We ran r²SCAN on a (112̄0)-oriented film of Ag1 Al3 (around 10 Å in thickness) and found that its D(E) averaged from about 0.2 eV below to about 0.2 eV above EF is 0.408 states/eV per atom.
We ran r²SCAN on orthorhombic Ag2 Ni1 Sn1 in Pmn2₁ (remark: doubtful: it includes the strain energy of another functional's geometry) and found that its ΔEf is 0.1 eV/atom.
We ran PET-MAD-S 1.6 (machine-learned potential) on ScTaC2 in R-3m and found that its wavenumber of the lowest-lying optical phonon at the Brillouin zone centre (negative if imaginary) is 150.9 cm⁻¹.
When a neutral missing Cd atom (VCd) (site 3 of 3) in trigonal Cd3 S4 Se2 Zn3 in P3m1 (supercell size: 36 atoms) is calculated with PBEsol (remark: doubtful), the total spin magnetic moment of the cell is 0.218 Bohr magnetons and the maximum local spin moment is 0.031 Bohr magnetons.